Simulation summary

RPBE predicts that a 4-atom Pd cluster on bare Ti-terminated TiN(111) (lowest-energy structure found, unreacted with the surface) (remark: the same calculation in r2SCAN+rVV10 missed its lab check; a larger cell may hold a lower, longer shape; the program warned about an electronic state; the slab's magnetism may be an artefact) has an energy per atom to break the cluster up completely into isolated adatoms on the surface of 0.10 eV and a binding energy of one atom to the rest of the adsorbed cluster, relative to an isolated adatom (positive if bound) of 0.18 eV.
CCSD(T)//ωB97X-D3(BJ) gives dissociative ionization of gaseous CF₃CF=CHF to CHFCFCF₂⁺ + F + 2e⁻ by electron impact (parent molecule: (Z)-1,2,3,3,3-pentafluoropropene) a 0 K thermochemical limit for the reaction of 13.08 eV.
PBEsol on rescaled r2SCAN geometries gives a neutral Ta monovacancy in tantalum disilicide (TaSi₂) [P6₂22, hexagonal] (μ_Ta taken from the elemental phase) (remark: not checked against measurements) a formation enthalpy of 3.29 eV.
ωB97M-V//ωB97X-D3(BJ) gives the gas-phase dissociation OsO3F2⁺ → OsO3F + F⁺ (remark: not checked against measurements; the double hybrid and the other functionals disagree) a ΔE_diss(0 K) of 8.08 eV.
B2GP-PLYP-D3(BJ)//ωB97X-D3(BJ) predicts that the electron-impact fragmentation of P(SiH₃)₂ gas into the anion P(SiH₃)⁻ and the cation SiH₃⁺ (remark: not checked against measurements) has a 0 K thermochemical limit for the reaction of 9.35 eV.
rev-vdW-DF2 gives Al(CH₃)ClI* → AlClI* + CH₃* on Al-terminated Al₃Ta(110) (remark: the saddle has no imaginary mode on a rigid slab) a d(Al–C) at the transition state for the bond being cleaved of 3.58 Å, a transition-state net Bader charge of the adsorbate of -1.29 e and an E_ZPE(TS) − E_ZPE(IS) of -0.03 eV.
DFT (r2SCAN) predicts that In migration by the vacancy mechanism in Cu [Fm-3m] (path: the lowest for long-range travel, on Cu's site, paired with a vacancy of Cu) has a diffusion barrier of 0.85 eV.
hybrid DFT (HSE06) gives the vacancy-O pair (V_{C}–O_{C}) in 4H-silicon carbide (4H polytype, charge -1, spin 1/2, on the hexagonal site of C and the quasi-cubic site of C, about Cs symmetry, nucleus: C with 4 Si at 1.88 to 1.97 Å, 4.01 Å from the atom with the most spin, mean of 2 alike) a smallest-magnitude principal value of the ¹³C hyperfine tensor of 35.2 MHz, an intermediate-magnitude principal value of the ¹³C hyperfine tensor of 35.8 MHz, a largest-magnitude principal component of the carbon-13 HFC tensor of 43.2 MHz and a core-polarization correction to the ¹³C Fermi-contact hyperfine coupling of -1.76 MHz.
B2GP-PLYP-D3(BJ)//ωB97X-D3(BJ) predicts that the gas-phase dissociation GaFI → GaI + F (remark: not checked against measurements) has a bond cleavage energy at 0 K of 3.27 eV.
rev-vdW-DF2//r2SCAN+rVV10 gives the reaction NH2* + H* → NH3(g) (recombinative desorption) at two neighbouring top atoms (Al-NH2 and Al-H) on otherwise H-covered AlN(0001) (H on three top atoms in four, 1.00 nm² cell) (remark: r2SCAN+rVV10 missed its lab check on barriers; the path was followed in a higher electronic state; the surface rearranged as it relaxed) an activation energy of 2.39 eV, an activation barrier for the reverse reaction, starting from the adsorbed products of 0.55 eV and an overall activation energy (maximum energy increase from any state to any later state, including desorption) of 3.91 eV.
r2SCAN + Boltzmann transport predicts that Si-terminated C54 TiSi2(010) with one adsorbed N atom per cell (cut with its top layer 0.72 Å above the next (Ti) layer, 163 Å² surface cell, with a the shortest axis and c the longest) (remark: this method missed its lab check on pure metals; the bare face reconstructs in this cell) has a complement of the specularity parameter, 1 - p (0 for specular scattering) of 0.659, a Δρ·d per surface, thick-film limit, averaged over current directions of 12.75 μΩ cm nm, a (ρ − ρ_bulk)·d per surface of a thick film, current parallel to [100] of 11.03 μΩ cm nm, a (ρ − ρ_bulk)·d per surface of a thick film, current parallel to [001] of 14.51 μΩ cm nm, a cross section for diffuse scattering per defect of 36.9 Å² and an increase in ρt over the clean surface, normalized to 1 defect per nm² of 7.15 μΩ cm nm.
DFT (r2SCAN) gives P at the coincidence interface of Cu(111) with cubic (3C) SiC(111) terminated by Si (preferred site, area per solute 0.72 nm², surface cell ratio 13:9, relative rotation 13.9°, residual SiC strain -1.4% / -1.4%) (remark: an idealized interface, with no sites tried inside the SiC) a minimum P-Si distance from the solute of 2.32 Å, a minimum P-Cu distance from the solute of 2.51 Å, a q_Bader of the P solute of -0.96 e, a Hirshfeld magnetic moment on the P solute atom of 0.00 Bohr magnetons and a volume of the Voronoi polyhedron around the P solute of 12.2 Å3.
r2SCAN+rVV10//rev-vdW-DF2 predicts that N(CH₃)₂* + CH₃OH* → HN(CH₃)₂* + CH₃O* on Mo(111) (remark: not checked against measurements) has a reaction energy relative to isolated adsorbed species, without coadsorbate interactions of -0.49 eV.
r2SCAN-D4//ωB97X-D3(BJ) gives the gas-phase dissociative ionization e⁻ + SiEt → Si⁺ + C2H5 + 2 e⁻ (remark: not checked against measurements) a 0 K thermochemical limit for the reaction of 10.91 eV.
LAK + Landauer transport predicts that the bcc Mo(110)/Ti-terminated rocksalt TiN(111)/bcc Mo(110) heterostructure with a TiN thickness of 7 atomic planes (listed bottom to top, 10:9:10 surface-cell match, strain ≤ 0.9%, close-packed rows parallel) (remark: the same calculation in r2SCAN missed its lab check on sharp joins of pure metals; an idealized interface) has an AR of 2.34 fΩ m², a mean reflection coefficient for electrons of 72.1 % and a Landauer G/A of 0.3078 ×10¹⁵ S/m².
r2SCAN+rVV10 predicts that wurtzite GaN containing 50 at.% scandium relative to total cations ((0001) film, in-plane biaxial strain 0%, a single quasi-random Ga₂₄Sc₂₄N₄₈ configuration) has a unit-cell volume per cation site of 25.26 Å3, a ratio of lattice constants c/a of 1.507, an internal parameter u averaged over the cell of 0.3997 and a mean in-plane stress (tensile positive) of 0.0 GPa.
rev-vdW-DF2//r2SCAN+rVV10 gives the reaction Mo(CO)6 → Mo(CO)5* + CO at a full inhibitor layer of acetylacetone (enol) (bound by Hacac + NH2* → C5H7O2* + NH3; 3.4 per nm²), less one molecule per cell, on amorphous Si₃N₄ film surface with NH₂ and NH site densities of 4.3 and 4.3 nm⁻², respectively (supercell area of 1.16 nm²) (remark: not checked against measurements; from a constrained structure, not a true saddle; its edge-sharing tetrahedra may be unusually reactive; one patch of a glass that a learned potential made; the slab has a lower form) a transition-state level, with the zero of energy at the separated reactants of 1.54 eV, an energy barrier with respect to the adsorbed state of 2.09 eV and a ΔE‡ shift of the TS level by the inhibitor (inhibited − uninhibited, best site on each) of 0.88 eV.
HSE06-D3(BJ)//r2SCAN+rVV10 with a CCSD(T) cluster correction predicts that the reaction Ge-H* + MoO2Cl2 → Ge-MoO2Cl* + HCl (ligand exchange on a hydrogen-ended surface) on Ge(100)-(2×1), with one H on each dimer atom (1.28 nm² cell) (remark: not checked against measurements) has an energy cost of desorbing the gaseous product from the surface of 0.23 eV.
RPBE-D3//r2SCAN+rVV10 gives CH₂ adsorbed on α-quartz SiO₂(0001) with 9.7 × 10¹⁴ geminal silanols per cm² (coverage 0.70 per nm², reacted: CH3O (with OH from the surface, on Si)) (remark: the same calculation in r2SCAN+rVV10 missed its lab check; other products may be lower) an adsorption energy of the reacted state relative to the gas-phase molecule (negative if exothermic) of -2.65 eV.
PBE0-D3(BJ)//ωB97X-D3(BJ) predicts that gaseous c-C4H2F4 (name: 3,3,4,4-tetrafluorocyclobutene) has a vertical ionization potential of 11.68 eV.
PBEsol on r2SCAN geometries predicts that the antiphase boundary on (112) in gallium arsenide (GaAs) [F4̄3m, cubic] (with a lateral rigid-body shift off the ideal structure, averaged over both inequivalent boundaries) (remark: not checked against measurements; the two boundaries charge each other, so it depends on their spacing) has a planar fault energy of 591 mJ/m².
LC-ωPBE-D3(BJ)/SMD//B3LYP-D4 gives the attack of OH⁻ in water that cleaves the In–N bond of [In(OH)₃–NH₂]⁻ (an anionic cluster modeling InN in an alkaline environment) (hydrolytic pathway, 1 M etchant, 3 added explicit waters) (remark: this method missed its lab check; continuum solvation is poor at so high a charge; includes the metal's uptake of water; the metal may hold too few waters) a free energy of the pre-reaction complex with respect to the isolated reactants at 25 °C of -24.0 kJ mol⁻¹, a Gibbs energy of activation Δ‡G from separated reactants (indium–nitrogen bond cleavage, T = 25 °C) of -1.5 kJ mol⁻¹ and a Gibbs energy ΔG of the post-reactive complex relative to the reactants at infinite separation (25 °C) of -16.6 kJ mol⁻¹.
HISS gives F on O's site in amorphous In-Zn oxide (In:Zn = 1:1) (at an O site originally bonded to Zn at 1.95 Å, In at 2.05 Å, In at 2.11 Å) (remark: a learned potential made the glass; not checked against measurements; one site in one model; the ion has left its site, so it's more like an interstitial near a neutral vacancy) a (+/-) charge transition level below the CBM of -0.65 eV.
DFT (r2SCAN) predicts that a Ga substitutional in aluminum (Al) [Fm3̄m, cubic] (remark: the same calculation in PBEsol missed its lab check) has a trace of the relaxation volume tensor of 0.8 Å3, a strain derivative of the formation energy under tensile biaxial strain in the (111) plane of -6 meV/% and a formation energy change per unit tensile strain under [100] uniaxial stress of -2 meV/%.
DFT (r2SCAN) predicts that an O atom (neighbours Ga at 1.87 Å (which has 3 O), Zn at 1.91 Å (4 O), Zn at 1.98 Å (4 O), In at 2.44 Å (6 O); 3.86 Å from the defect) at an O vacancy (charge +1; the missing O was bonded to 1 In and 2 Ga; nearest metals In at 2.1 Å, Ga at 2.2 Å, Ga at 2.4 Å, Ga at 3.2 Å and In at 3.8 Å) in amorphous mixed oxide of indium, gallium and zinc in the atomic proportions 3:2:1 (remark: not checked against measurements; a learned potential made the glass; this form is never the stable one in HSE06) has a ¹⁷O a_iso of -38.7 MHz, an oxygen-17 principal hyperfine parameter A of smallest magnitude of -29.5 MHz, a ¹⁷O HFC tensor principal value of intermediate magnitude of -29.9 MHz and a ¹⁷O hyperfine coupling Azz (largest-magnitude principal value) of -56.8 MHz.
HISS predicts that O vacancy with added F near the amorphous HfO₂/amorphous InGaZnO₄ interface (a-InGaZnO₄ side of interface 1, d = 6.3 Å) (remark: one site in one model; shallow levels aren't counted) has a charge state stable throughout the band gap of amorphous InGaZnO₄ of 1 e.
DFT (LDA) predicts that a 5-layer MoS₂ film in the AbA/BcB/CaC/AbA/BcB configuration (stacking sequence read from the bottom up, capital letters denote anions) (remark: not checked against measurements) has a lattice parameter fixed to that of the isolated monolayer of 3.120 Å, an electrostatic potential of the top vacuum region relative to the bottom one of -333.2 mV and a vertical 2D polarization (up is positive) of -2.950 pC/m.
PBEsol (partly with r2SCAN force constants) + T-matrix and Boltzmann transport gives Se at the As position in zinc-blende aluminum arsenide (charge state +1, free-carrier scattering neglected, defect concentration 1 × 10²⁰ cm⁻³) (remark: the same calculation in r2SCAN missed its lab check on dopants that give free carriers; the defect's scattering is probably a little low; the change in the bonds probably reaches beyond the atoms calculated) a mean inverse phonon lifetime at 0.5 THz from defect-induced force-constant changes alone of 0.00069 ns⁻¹, a mean inverse phonon lifetime at 1 THz from defect-induced force-constant changes alone of 0.013 ns⁻¹, a mean inverse phonon lifetime at 1.5 THz from defect-induced force-constant changes alone of 0.10 ns⁻¹, a mean inverse phonon lifetime at 2 THz from defect-induced force-constant changes alone of 0.93 ns⁻¹, a mean inverse phonon lifetime at 3 THz from defect-induced force-constant changes alone of 6.8 ns⁻¹ and a mean inverse phonon lifetime at 4 THz from defect-induced force-constant changes alone of 4.1 ns⁻¹.
DFT (r2SCAN) predicts that Cu2TiAl [Fm-3m] (remark: not checked against measurements) has a Cu d contribution to the projected density of states at the Fermi level of 13 %.
r2SCAN-D4//PBE0-D3(BJ) predicts that the gas-phase reaction Si(nPr)(OMe)3 → Si(OMe)3 + nPr has a bond dissociation enthalpy (BDE) at 298 K of 355.4 kJ mol⁻¹.
DFT-PBEsol predicts that Sc-alloyed layered hexagonal GaN (buckling fixed at zero) with an overall Sc cation fraction of 16.7% and layer-by-layer dopant filling of contiguous basal planes (fully relaxed Ga₄₀Sc₈N₄₈ supercell) (remark: the same calculation in HSE06 missed its lab check) has a calculated band gap (counting any defect levels) of 1.21 eV.
B2GP-PLYP-D3(BJ)//ωB97X-D3(BJ) predicts that the gas-phase dissociative ionization e⁻ + Ti(NEtMe) → Ti⁺ + NEtMe + 2 e⁻ (remark: not checked against measurements; a ground state's spin is unsure) has a 0 K thermochemical limit for the reaction of 9.54 eV.